Simulation summary

monoclinic AuAg4Sn (C2/m, No. 12) by GAM → formation energy -0.06 eV/atom
tetragonal Hf2TiAg (P4/mmm, No. 123) by PET-MAD-S 1.6 (machine-learned potential) → formation energy -0.01 eV/atom
ZrAuCuAl (F-43m), on the lattice of ZrNiCuAl by HSE → calculated band gap 0.00 eV
trigonal ZrTi2S2Se4 (P3m1, No. 156) by HSE06+D3(BJ) (remark: without LO-TO splitting) → highest zone-center phonon frequency 373 cm-1
tetragonal ordered Hf0.5Ti0.5Al (P4/mmm, No. 123), [001]–[110] shear strain: +3% by MS-PBEl → density of states within about 0.2 eV of the Fermi level 0.752 states/eV per atom, mean Fermi velocity 4.371 10⁵ m/s, energy relative to the unstrained cell 5.353 meV/atom, shear stress 3.262 GPa
Sr4CdHgAs4 (Cm), +1% biaxial strain in the (001) plane by r²SCAN → lowest optical phonon at the zone centre (negative if imaginary) 44.92 cm⁻¹
orthorhombic Nb2PtPd3 (Pmm2, No. 25) by HSE12s → calculated band gap 0.00 eV
tetragonal Pt3CuAl2 (P4/mmm, No. 123) by r²SCAN → formation energy -0.82 eV/atom